First-principles data

Calculations on a neutral Cd interstitial (Cd_i) in RbKCd2As2 [P4mm] (supercell size: 24 atoms) with GGA-PBEsol yield a calculated HOMO-LUMO energy gap ΔEHL of 0.000 eV.
Calculations on Hf on the In site (HfIn) (site 2 of 2) in In2Ga5P7 [Cm] (substitution level 1/4) with r2SCAN+rVV10 yield a substitution energy E_sub of 0.36 eV.
Calculations on Ta2Rh3 [Fdd2] with r2SCAN+SOC yield an electronic density of states near the Fermi level (within about 0.2 eV) of 0.645 states/eV per atom.
Calculations on Ba6As4BiSb [P31m] with r2SCANh yield a calculated E_gap of 0.83 eV.
With GGA-PBEsol, we obtain for the Nb4Au (1 0 0) surface [C2/m] (6.7 Å thick) a γ_surf of 3.37 J m⁻².
Calculations on Ni3Cu7 [C2/m] with MACE-MPA-0 (machine-learned potential) yield a ΔHf of 0.02 eV/atom.
With r²SCAN, we obtain for Ag on the Nb site (AgNb) in NbS [P-3m1] (substitution level 1/18) a cell parameter a of 3.335 Å, a c-axis length of 6.608 Å, an average nearest-neighbor distance at the 6-coordinate dopant site of 2.629 Å and an atomic volume change ΔΩ/Ω0 of 1.941 %.
Calculations on the NbAu2 (11-20) surface [P6/mmm] (9.2 Å thick) with rev-vdW-DF2 (remark: doubtful: it includes the strain energy of another functional's geometry) yield a γ_surf of 2.11 J m⁻².
With DFT-LDA, we obtain for Ti6IrGe2 [P-62m] an electronic density of states near the Fermi level (within about 0.4 eV) of 1.065 states/eV per atom.
With GGA-PBEsol, we obtain for MgPt3 [I4/mmm] an electronic density of states near the Fermi level (within about 0.4 eV) of 0.684 states/eV per atom.
Calculations on As on the Bi site (AsBi) in Sc2PBi [P63/mmc] (substitution level 1/8) with OFR2 yield an electronic density of states near the Fermi level (within about 0.4 eV) of 0.400 states/eV per atom.
With GGA-PBEsol, we obtain for the (101) surface of Hf4NbZn5 [P4/mmm] (13.0 Å film) an electronic density of states near the Fermi level (within about 0.2 eV) of 0.763 states/eV per atom.